{"compound": "orthorhombic HfZr2Ru3Ge2Si", "space_group": "Amm2, orthorhombic", "method": "MACE-MPA-0 (machine-learned potential)", "remark": "doubtful: the cell and its end members may not have kept one structure", "mixing enthalpy with respect to P-62m Hf3Ru3Ge2Si and P-62m Zr3Ru3Ge2Si [meV per atom]": -0.386}
{"compound": "tetragonal Li3PSe4", "space_group": "I-42m, tetragonal", "method": "r2SCAN+D4", "median optical transition energy [eV]": 6.617}
{"compound": "monoclinic Li10CuAgO8", "space_group": "C2/m, monoclinic", "method": "HSE06", "cell volume per atom [Å³/atom]": 9.7}
{"compound": "orthorhombic SrNiGe2", "space_group": "Cmmm, orthorhombic", "method": "r2SCAN", "density of states within about 0.2 eV of the Fermi energy [states/eV per atom]": 0.469}